r2SCAN on HSE06 geometries gives the point defect $\mathrm{Pt_{Ga}}$ in zinc blende GaAs (charge -2, spin 1/2, about Cs symmetry, nucleus: Pt with 4 As at 2.41 to 2.42 Å, part of the defect and with the most spin) (remark: transition-metal guests' couplings missed their lab check; the orbital term is left out, and may be large; in a test radical the isotropic part was over 25% off the all-electron value) an anisotropic ¹⁹⁵Pt hyperfine coupling constant b (A∥ = a + 2b) of 212 MHz. PBEsol on HSE06 geometries predicts that the point defect $\mathrm{Pt_{Ge}}$ in diamond-cubic Ge (Fd-3m) (at the measured lattice, charge -1, spin 1/2, about Cs symmetry, nucleus: Pt with 4 Ge at 2.37 to 2.39 Å, part of the defect and with the most spin) (remark: transition-metal guests' couplings missed their lab check; not a gapped ground state in this method; sensitive to the k-mesh; rough, as it's sensitive to the k-mesh; the orbital term is left out, and may be large) has an anisotropic ¹⁹⁵Pt hyperfine coupling constant b (A∥ = a + 2b) of 80.2 MHz.